Compound & Symmetry & Case & Method & Density of states within about 0.4 eV of the Fermi level [states/eV per atom] & Spin polarisation near the Fermi level [%] & Net spin moment of the cell [μB] & Largest spin moment on one atom [μB] \\
\hline
trigonal Ag2 F6 Ir1 & #162 & substitutional mercury on the silver site (Hg_{Ag}), 1-in-6 replacement & DFT-LDA & 0.666 & -25.94 & 1.986 & 0.423 \\